| Crystal | Symmetry | System | Functional | Remark | Result |
|---|---|---|---|---|---|
| gas-phase reaction Al(NH2)3 → Al(NH2)2 + NH2 | - | - | r2SCAN-D4//PBE0-D3(BJ) | not checked against measurements; a structure keeps a stray imaginary mode | bond dissociation enthalpy (BDE) at 298 K 422.6 kJ mol⁻¹ |
| copper dialuminide (CuAl2) | I4/mcm, tetragonal | interstitial F paired with interstitial O, θ-phase structure, supercell of 96 sites, pair separation 4.47 Å, no shared host neighbors, F with 2 Al neighbors, O with 4 Al neighbors | r²SCAN | leaves out electrons at density maxima between the atoms | F Bader charge -1.02 e; O Bader charge -1.83 e |
| (101)-oriented α-cristobalite SiO2 with a starting surface fluorine density of 4.9 atoms/nm² and HF then adsorbed to 4.9 molecules/nm² | - | cell area 1.63 nm² | r2SCAN+rVV10 | a rebuilt layer, which a real surface needn't reach | q_F from Bader charge analysis, averaged over added F with 1 Si in the first coordination shell -0.87 e; ⟨d(F–Si)⟩ for added F bonded to 1 Si 1.579 Å |
| clean Ru(0001) surface | - | reaction Hf(MeCp)2Me(OMe) → C14H19HfO* + H* (by C-H scission; Hf(MeCp)2Me(OMe) = methoxo(methyl)bis(methylcyclopentadienyl)hafnium) at a full inhibitor layer of acetylacetone (enol) (bound by Hacac → C5H7O2* + ½ H2; 2.5 per nm²), less one molecule per cell,, cell footprint 1.57 nm², gas pressure set to 10 Pa | transition-state theory on rev-vdW-DF2//r2SCAN+rVV10 | not checked against measurements; with estimated vibrations | Arrhenius activation energy referenced to the adsorbed state at 250 °C 0.86 eV; log10(k/s⁻¹) from the adsorbed state at 250 °C 2.2; log10 of the rate constant of the reverse reaction in s⁻¹ at 250 °C 7.6; log10 of the reaction probability at 250 °C -8.3 |
| amorphous SiO2 with one OH group to six Si (modelled as Si36O75H6) | - | reaction Si-OH + H2O → Si-OH + H2O of one molecule with one Si-OH bond, at one 1.6 Å bond picked as typical, with the attacked Si bonded to 4 O, and the leaving O to 1 H and 1 Si at an angle of 126° to the bond | transition-state theory on r2SCAN+rVV10 | not checked against measurements; the glass is a bond-switching model; other bonds change too; no tunnelling or back reaction | log10(r/s⁻¹) for the per-bond rate r at 400 °C and an equilibrium gas pressure of 1 bar -1.5; log10(r/s⁻¹) for the per-bond rate r at 900 °C and an equilibrium gas pressure of 1 bar 1.3 |
| P in place of Ni at the Σ = 5 (310) symmetric tilt grain boundary (tilt axis [001]) in fluorite NiSi2 | - | Ni-site substitution, d = 0.2 Å from the GB plane, GB area per solute 0.92 nm² | r²SCAN | not checked against measurements | segregation energy relative to a substitutional site in bulk NiSi2 (negative = favorable segregation) -1.75 eV |
| IGZO (InGaZnO4) | P2/m, monoclinic | complex of F at the O position and Al at the Ga position (F_O–Al_Ga), Ga and Zn ordered in rows, charge +1, on the O site with 1 Ga at 1.94 Å and 3 In at 2.21 to 2.23 Å, atom: O with 1 Al at 1.79 Å, 1 Ga at 1.91 Å and 1 Zn at 2.01 Å, 1.8 Å from the defect | HSE06 ΔSCF on r2SCAN geometries | such values missed their lab check | O 1s binding energy shift with respect to the corresponding site in the pristine bulk 0.35 eV; O 1s binding energy minus its site-averaged value in the defect-free lattice 0.62 eV |
| reaction Mo(Cp)* + H* → Mo* + CpH* on Mo(321) | - | - | harmonic transition-state theory on rev-vdW-DF2 | this method missed its lab check on barriers; the saddle is only one stage's, and another may be higher; DFT didn't follow the whole path | base-10 logarithm of the per-site forward rate constant in s⁻¹ at 200 °C and unit coverages -5.8; base-10 logarithm of the per-site forward rate constant in s⁻¹ at 300 °C and unit coverages -2.4; base-10 logarithm of the per-site forward rate constant in s⁻¹ at 400 °C and unit coverages 0.0; log10 of the site-normalized backward rate constant in s⁻¹ at unit coverages, 300 °C 6.6 |
| gaseous WHF4 | - | name: tetrafluorohydridotungsten | ωB97X-D3(BJ) | - | minimum F atomic spin population (Hirshfeld) 0.00; highest Hirshfeld spin population among the fluorine atoms 0.10 |
| otherwise unpassivated Si(001)-(2×1) | - | reaction Cl* + H* → HCl(g) (recombinative desorption) at the two atoms of one dimer (Si-Cl and C-H), surface supercell of 2.36 nm² | rev-vdW-DF2//r2SCAN+rVV10 | r2SCAN+rVV10 missed its lab check on barriers | activation barrier 2.76 eV; reverse barrier from the adsorbed products 0.10 eV; overall energy barrier including desorption (largest rise from any state to a later one) 2.90 eV |
| C-type yttria | - | interstitial Cu atom (Cu_i) | DD-RSH-CAM | the guest may have taken a host atom's site | nearest-neighbour Cu–O distance, charge state -1 2.01 Å |
| a-Al2O3 (7.2 OH/nm²) | - | inhibitor layer of HCOOH (bound by HCOOH + OH* → CHO2* + H2O), supercell area of 1.11 nm² | optB88-vdW//r2SCAN+rVV10 | r2SCAN+rVV10 missed its lab check on layers' densities and losses; one patch of a glass that a learned potential made; sensitive to the site; the slab has a lower form | saturation packing density, limited by available sites or by a loss of over 0.8 eV in energy gain relative to the first molecule 4.5 molecules per nm² |
| monoclinic HfO2 | P21/c | S on O's site, charge +1, spin 1/2, on the O site with 3 Hf at a mean 2.08 Å, about C1 symmetry, nucleus: Hf with 6 O at 2.06 to 2.17 Å and 1 S at 2.44 Å, 2.44 Å from the atom with the most spin | HSE06 | this charge is never the stable one; the isotropic part lacks core polarization | principal component of A(¹⁷⁷Hf) with the smallest absolute value -12.9 MHz; principal component of A(¹⁷⁷Hf) with the second-largest magnitude -13.4 MHz; hafnium-177 hyperfine interaction tensor eigenvalue farthest from zero -15.3 MHz |
| ScPt2Si | Cmcm, orthorhombic | r²SCAN meta-GGA geometry, axes labelled b, c, a from longest to shortest | PBEsol | - | a-axis ρ₀λ figure of merit in the constant-mean-free-path approximation 13.2 ×10⁻¹⁶ Ω m²; resistivity–mean free path product for transport along b, constant-λ approximation 33.4 ×10⁻¹⁶ Ω m²; ρ₀λ product along c (constant mean free path approximation) 34.2 ×10⁻¹⁶ Ω m²; ρλ product (constant mean free path, from the direction-averaged conductivity) 22.2 ×10⁻¹⁶ Ω m² |
| Hf replacing In near the interface of an amorphous HfO2 layer on amorphous In2O3 | - | 3.0 angstroms inside the In2O3 (amorphous) from interface 1 | TASK | one site in one model; the glass itself may hold the carrier; includes a wider rearrangement of the stack; the same calculation in HSE06 missed its lab check | ε(+3/+1) − E_VBM, a-In2O3 0.18 eV |
| gaseous ZnMe2 | - | name: dimethylzinc | CCSD(T)//ωB97X-D3(BJ) | not checked against measurements | adiabatic ionization energy (AIE) 9.00 eV |